DFT results

DFT-r2SCAN predicts that an O-vacancy defect close to the Al2O3-on-In0.5Ga0.5As(001) interface (In0.5Ga0.5As termination: As) (3.6 Å into the amorphous Al2O3 from interface 2, the lower As-terminated (001) face of In0.5Ga0.5As against Al2O3, at a site bonded to 3 Al) (remark: one site in one model; shallow levels aren't counted; includes a wider rearrangement of the stack; a lower structure may be missing) has a stable charge across the gap of In0.5Ga0.5As of 2 e.
optB86b-vdW on r²SCAN geometries predicts that solute Sn atoms in molybdenum monophosphide (space group No. 187) (rich limits from the elemental reference phases or the onset of spontaneous vacancy formation, neglecting secondary compound phases) (remark: the same calculation in r2SCAN missed its lab check; this route is in doubt) has an equilibrium activation energy of diffusion by Mo vacancies, from its most stable site (Mo-rich) of 8.61 eV and an equilibrium activation energy of diffusion by Mo vacancies, from its most stable site (P-rich) of 4.50 eV.
DFT-HSE06 predicts that a Ga-site vacancy close to the SiO2/GaN(1-100) interface (4.3 Å from interface 2 on the GaN side, site with 4 N neighbors) (remark: one site in one model) has a net spin moment (charge state -1) of 2 μB, a shortest distance across the vacancy, N-N (charge state -1) of 3.46 Å and a largest Hirshfeld spin of one atom, on N (charge state -1) of 0.76 μB.
HISS gives a Si vacancy near the interface of SiO2 on 4H-SiC(1-100) (2.8 Å into the 4H-SiC from interface 1, at a site bonded to 4 C, Fermi level at the VBM of 4H-SiC, against Si) (remark: one site in one model; the defect moves or rebonds away from this site; not checked against measurements) a formation energy (charge +2) of 4.35 eV, a formation energy (charge +1) of 5.67 eV and a formation energy (charge 0) of 8.05 eV.
rev-vdW-DF2 predicts that the net deposition reaction WCl6 (g) + 3⁄2 CH3OH (g) -> W (s) + 3⁄2 CO (g) + 6 HCl (g) (remark: this method missed its lab check, putting depositions too far uphill) has an electronic reaction energy of 3.64 eV, a reaction free energy with each gas at 1 bar (200 °C) of -0.37 eV, a reaction free energy with each gas at 1 bar (300 °C) of -1.07 eV and a reaction free energy with each gas at 1 bar (400 °C) of -1.76 eV.
HISS predicts that a regular As-As bond with added O near the interface of Al2O3 on As-terminated GaAs(001) (1.0 Å into the GaAs from interface 1, the upper As-terminated (001) face of GaAs against Al2O3) (remark: one site in one model; the passivant doesn't stay bonded at the defect; includes a wider rearrangement of the stack; not checked against measurements) has a binding energy (positive if bound) relative to a free O atom (Fermi level at the CBM of GaAs) of 6.30 eV.
DD-r²SCAN gives an Al–H defect pair (Al(Si)–H(i)) in quartz (silicon(IV) oxide) (space group No. 154) (total magnetic moment 1 μB for q = +1 and 0 μB for q = 0) (remark: such values missed their lab check) a vertical emission energy if radiative (electron capture at charge +1) of 6.95 eV, a vertical photoionization energy (electron release from charge 0) of 10.24 eV, a vertical emission energy if radiative (hole capture at charge 0) of 0.35 eV and a vertical photoionization energy (hole release from charge +1) of 3.63 eV.
rev-vdW-DF2//r²SCAN+rVV10 predicts that the etch step (*Si)(*SiH)2Si• + CF3I(g) → (*Si)(*SiH)2SiI + CF3(g) (the dangling bond taking I from CF3I) on Si(110), with one H on each top Si atom (1.25 nm² cell) (remark: r2SCAN+rVV10 missed its lab check on barriers; a barrierless path may exist; semilocal DFT tends to lower or remove radicals' barriers; the saddle may be that of another motion) has an activation barrier (from the adsorbed state) of 0.02 eV, a transition-state energy (relative to the separated reactants) of -0.26 eV, a reverse barrier (from the adsorbed products) of 0.40 eV and an overall barrier (largest rise from any state to a later one, desorption included) of 0.17 eV.
ωB97M-V/C-PCM//B3LYP-D4 gives the aqueous cleavage of the Hf-N bond of Hf(OH)3-NHHf(OH)3 (a cluster model of the oxidised surface of a nitride of Hf) by HF2⁻ (3 further explicit waters, etchant at 1 mol/L, a path on which the metal first binds the new group) (remark: this method missed its lab check; the change with temperature is unreliable; rough, as its top isn't a saddle; the metal has fewer neighbors than in many solids, so may react far more easily than its film; the metal may hold too few waters; ωB97M-V's barriers on metals are below measured ones; forms with a further bridge, which can be much lower, were left out) a log10 of the Eyring rate per bond in s⁻¹ (80 °C, 1 mol/L of etchant) of 3.3.
PBEsol ΔSCF on r²SCAN+rVV10 geometries predicts that a C atom (bonded to 2 H, N and C; one of 2 alike) of intact adsorbed SiH3(NEt2) on bare (110)-oriented molybdenum surface (adsorbed at an areal density of 0.89/nm²) (remark: not checked against measurements; at best metastable, as a reacted form is lower) has a core-level C 1s binding-energy shift (relative to C bonded to 2 H, N and C in gaseous SiH3(NEt2), after adding the adsorbate-free surface's work function) of -1.20 eV.
PBEsol ΔSCF on r²SCAN geometries gives a Hf atom (bonded to 6 O at 1.95 to 2.50 Å and 1 N at 2.31 Å; bonded to the added O; 2.4 Å into the amorphous HfO2 from the electrode's outer plane) at interstitial O (1.9 Å into the amorphous HfO2 from the electrode's outer plane) in a stack of TiN(001)/amorphous HfO2/TiN(001) (remark: atoms' shifts narrowly missed their lab check; one small model of the interface; the stack has a lower, rebuilt form; includes a wider rearrangement of the stack; atoms move off their sites; without the defect, a final state screened by an electron from the metal, up to 1 eV under the poorly screened one; a final state screened by an electron from the metal, up to 1 eV under the poorly screened one; the frozen core made Hf's shifts 21% too large in test molecules) a core-level Hf 4f binding-energy shift (relative to the same atom without the defect) of 0.77 eV, an initial-state part of the Hf 4f shift (relative to the same atom without the defect) of 0.45 eV and a final-state (screening) part of the Hf 4f shift (relative to the same atom without the defect) of 0.32 eV.
r²SCAN ΔSCF predicts that a La–vacancy defect pair (La(Ca)–V(Ca)) in calcium difluoride (space group No. 225) (charge -1, atom: F with 3 Ca at 2.24 to 2.25 Å, 2.6 Å from the defect) (remark: such values missed their lab check, which had only other elements) has a core-level F 1s binding-energy shift (relative to the perfect crystal) of -1.21 eV, an initial-state part of the F 1s shift (relative to the perfect crystal) of -1.25 eV and a final-state (screening) part of the F 1s shift (relative to the perfect crystal) of 0.04 eV.